First-principles data

Formula	Symmetry	Method	E$_{form}$ [eV per atom]
Cs$_{2}$Cu$_{2}$Cl$_{2}$IBr	Amm2, #38	DFT-PBEsol	-1.17
HfAuZn$_{2}$	Fm$\bar{3}$m, #225	WC	-0.24